DFT results

Mn2HfWO8 [Cmmm]; r²SCAN+U; magnitude of the Mn spin magnetic moment with spin-orbit coupling 3.35 μB
K$_{3}$CaPu$_{2}$O$_{6}$ [C2/m, #12]; r²SCAN+U; EFG V$_{zz}$ (Ca) 2.95 ×10²¹ V/m²; Ca quadrupolar asymmetry parameter η$_{Q}$ 0.20; magnitude of e²qQ/h at the Ca site 2.91 MHz; highest NQR transition frequency for Ca 0.621 MHz
(O$_{2}$)SnF$_{5}$ [C2, #5]; r²SCAN+rVV10; hole effective density of states (Nv) at 300 K 1.8e+21 per cm³; energy separation to the next valence band of the same spin 0.34 eV; splitting between the highest spin-up and highest spin-down valence states 0.39 eV
KBiS2 [R-3m]; r²SCAN shifted to the HSE06 gap + spin-orbit coupling; computed absorption onset energy minus bandgap 0.37 eV; photon energy at which the direct absorption coefficient reaches 10 μm⁻¹ 2.25 eV; optical absorption coefficient for vertical transitions at a wavelength of 589 nm 3.7 per μm; ideal solar cell efficiency for a 0.5 μm thick absorber with direct absorption only 18.8 %
Ni$_{3}$Pd$_{3}$Ge$_{2}$Si [P-62m, #189]; DFT (r2SCAN); compression modulus 186 GPa
BaAg$_{2}$HfSe$_{4}$ [I222, #23]; r²SCAN+rVV10; pressure coefficient of the band gap dE_g/dP -97.6 meV/GPa; computed ∂E$_{g}$/∂(ln V) 3.53 eV; computed slope of the minimum direct gap vs. ln(V/V$_{0}$) 3.90 eV; incompressibility K 36.1 GPa
Ba$_{2}$AuS$_{3}$ [Immm, #71]; r²SCAN+rVV10; N(E$_{F}$) including spin-orbit coupling 0.07 per eV per atom
Sc5CuIn3 [P63/mcm]; DFT (r2SCAN); average volume per atom 22.1 Å³/atom
MgBrCl [C2/m, #12]; r²SCAN+rVV10; average volume per atom 24.4 Å³/atom
EuScSi$_{2}$O$_{7}$ [C2, #5]; DFT (r2SCAN); average partial charge on europium by Bader partitioning 2.17 e; average partial charge on scandium by Bader partitioning 2.18 e; average partial charge on silicon by Bader partitioning 3.32 e; average partial charge on oxygen by Bader partitioning -1.57 e
V$_{2}$FeGa [Ama2, #40]; DFT (r2SCAN); enthalpy of formation -0.18 eV/atom
Pt8Cu3B2 [C2/m]; DFT (r2SCAN); bandwidth of hyperbolic dispersion 0.00 eV; mean imaginary part of the interband dielectric function from 800 to 2500 nm 42
Na$_{5}$AuSe$_{12}$ [P2$_{1}$, #4]; r²SCAN+rVV10; smallest selenium–selenium separation d$_{min}$ 2.36 Å; NN Au–Se separation 2.51 Å; NN Na–Se separation 2.82 Å
trigonal KUTaS6 [P312]; r²SCAN+rVV10; in-plane electron effective mass m*$_{ab}$ 44 m_0
La$_{2}$AuZn$_{4}$Si$_{3}$ [P-4m2, #115]; DFT (r2SCAN); NN Zn–Si separation 2.42 Å; NN Au–Zn separation 2.55 Å; NN La–Si separation 3.24 Å
C$_{5}$H$_{5}$BF$_{3}$NO [P-1, #2]; r²SCAN+rVV10; NN H–N separation 1.01 Å; NN C–H separation 1.08 Å; NN C–O separation 1.28 Å; NN B–F separation 1.38 Å; smallest carbon–carbon separation d$_{min}$ 1.38 Å
Sr$_{2}$CuSn$_{6}$ [Amm2, #38]; DFT (r2SCAN); NN Cu–Sn separation 2.57 Å; smallest tin–tin separation d$_{min}$ 2.85 Å; NN Sr–Sn separation 3.41 Å
monoclinic Tl2US2F2 [C2/m]; r²SCAN+rVV10; computed energy band gap 0.63 eV
PaOSBr [R3m, #160]; r²SCAN+rVV10; in-plane electron effective mass m*$_{ab}$ 6.3 m_0; electron effective mass along [001] 26 m_0
Mg$_{8}$Pt$_{2}$Ge [Immm, #71]; DFT (r2SCAN); bandwidth of hyperbolic dispersion 0.00 eV; mean imaginary part of the interband dielectric function from 800 to 2500 nm 35
La$_{6}$RhIrPt$_{2}$ [R3, #146]; DFT (r2SCAN); mean imaginary part of the interband dielectric function from 800 to 2500 nm 35
KLi$_{2}$BiCl$_{6}$ [R-3, #148]; r²SCAN+rVV10; valence-band separation E$_{v1}$ − E$_{v2}$ 0.66 eV
Pd$_{5}$Ge [C2/m, #12]; DFT (r2SCAN); ε$_{2}$^inter(0.5 eV) 69; ε$_{2}$^inter(0.75 eV) 47; ε$_{2}$^inter(1 eV) 37; ε$_{2}$^inter(1.25 eV) 31; ε$_{2}$^inter(1.5 eV) 23; ε$_{2}$^inter(2 eV) 16
Sr$_{2}$Pt$_{8}$As [Amm2, #38]; DFT (r2SCAN); NN Pt–As separation 2.32 Å; smallest platinum–platinum separation d$_{min}$ 2.66 Å; NN Sr–Pt separation 3.10 Å